DFT results

| crystal | system | functional | remark | result |
|---|---|---|---|---|
| gas-phase reaction InCl2(NHEt) → InHCl2 + HN=CHMe | - | transition-state theory on ωB97M-V//PBE0-D3(BJ) | not checked against measurements | log10 of the high-pressure-limit rate constant in s⁻¹ at 200 °C -3.5; log10 of the high-pressure-limit rate constant in s⁻¹ at 300 °C -0.6; log10 of the high-pressure-limit rate constant in s⁻¹ at 400 °C 1.5 |
| clean Mo(110) surface | reaction BuCCH → C6H9* + H* (by C-H scission; BuCCH = 1-hexyne), slab cell with a surface area of 1.12 nm² | rev-vdW-DF2//r2SCAN+rVV10 | r2SCAN+rVV10 missed its lab check on barriers | E_a from the adsorbed state 1.06 eV; transition-state energy relative to the separated reactants -3.19 eV |
| aqueous Si–Ge hydrolysis (cluster: Si(GeH3)(OH)2-GeH3, model for: SiGe, reagent: H2O, assisting species: NH3) | associative alternative to the lowest reaction path identified, at 1 M etchant with 3 more explicit waters | ωB97M-V/C-PCM//B3LYP-D4 | this method missed its lab check; ωB97M-V's barriers for Ge and SiGe are far above those from measured etch rates | activation free energy at 25 °C (largest rise from the reactants or any earlier minimum) 62.9 kJ mol⁻¹ |
| amorphous Al2O3 with 7.2×10¹⁴ OH/cm² | reaction O-H* + MoO2Cl2 → O-MoO2Cl* + HCl at a full inhibitor layer of acetic acid (bound by AcOH + OH* → C2H3O2* + H2O; 5.4 per nm²), less one molecule per cell,, slab cell with a surface area of 1.11 nm² | r2SCAN+rVV10 | not checked against measurements; one patch of a glass that a learned potential made; the reference layer relaxed to a lower form; the slab has a lower form | transition-state energy relative to the separated reactants 0.28 eV; E_a from the adsorbed state 1.45 eV; reaction energy before product desorption, relative to the separated reactants -0.26 eV; ΔE, separated reactants → separated products 0.26 eV |